DFT results

When Ba2TmCu3O6 (P4/mmm) is calculated with r²SCAN+U, the cell volume per atom is 14.5 Å^3/atom.